[DFT (r2SCAN)] Pd4Ag4Au in I4/mmm: elastic shear modulus = 42 GPa, elastic modulus = 114 GPa
[DFT (r2SCAN)] Al₁₀Ga₄Ca₂Sr₁₀O₃₂Te in #82: elastic shear modulus = 49 GPa, elastic modulus = 125 GPa
[r2SCAN+rVV10] Sc₂SrS₄ in #63: elastic shear modulus = 43 GPa, elastic modulus = 109 GPa
[DFT (r2SCAN)] MgBe2(PO4)2 in P-3: elastic shear modulus = 77 GPa, elastic modulus = 192 GPa
[r2SCAN+rVV10] Sr2Ca5Cd2Se3S6 in P-3m1: elastic shear modulus = 37 GPa, elastic modulus = 93 GPa
[DFT (r2SCAN)] In₁₄Mg₉GeS₃₂ in #160: elastic shear modulus = 27 GPa, elastic modulus = 72 GPa
[DFT (r2SCAN)] Cs2MgCl4 in I4/mmm: elastic shear modulus = 9 GPa, elastic modulus = 23 GPa
[DFT (r2SCAN)] SnGa₂O₄ in #40: elastic shear modulus = 24 GPa, elastic modulus = 64 GPa
[DFT (r2SCAN)] Zr₅O₂ in #15: elastic shear modulus = 78 GPa, elastic modulus = 200 GPa
[r2SCAN+rVV10] Bi₄NaS₇ in #164: elastic shear modulus = 16 GPa, elastic modulus = 43 GPa
[r2SCAN+U] V₄In₃NiO₁₆ in #2: elastic shear modulus = 48 GPa, elastic modulus = 121 GPa
[DFT (r2SCAN)] InNaTe in #63: elastic shear modulus = 13 GPa, elastic modulus = 34 GPa
[r2SCAN+rVV10] Ag₃SF in #1: elastic shear modulus = 12 GPa, elastic modulus = 35 GPa
[DFT (r2SCAN)] Ga₂N in #160: elastic shear modulus = 62 GPa, elastic modulus = 158 GPa
[r2SCAN+rVV10] In₂PdO₄ in #71: elastic shear modulus = 36 GPa, elastic modulus = 101 GPa
[DFT (r2SCAN)] ScPd5Sn in P4/mmm: elastic shear modulus = 56 GPa, elastic modulus = 148 GPa
[r2SCAN+rVV10] CsCuSc2Se4 in Cmcm: elastic shear modulus = 29 GPa, elastic modulus = 75 GPa
[DFT (r2SCAN)] ZnLiNaTe₂ in #156: elastic shear modulus = 15 GPa, elastic modulus = 39 GPa
[DFT (r2SCAN)] CuPS in #62: elastic shear modulus = 44 GPa, elastic modulus = 112 GPa
[DFT (r2SCAN)] Ni₅Te₃ in #59: elastic shear modulus = 40 GPa, elastic modulus = 105 GPa
[DFT (r2SCAN)] Li12Hg5CdSi6O24 in Pm: elastic shear modulus = 42 GPa, elastic modulus = 108 GPa
[r2SCAN+rVV10] Sn₂Rb₆O₃Br₄ in #164: elastic shear modulus = 15 GPa, elastic modulus = 37 GPa
[r2SCAN+rVV10] AgYCa₂Te₄ in #139: elastic shear modulus = 24 GPa, elastic modulus = 62 GPa
[DFT (r2SCAN)] Zr₂Ge₃ in #59: elastic shear modulus = 76 GPa, elastic modulus = 188 GPa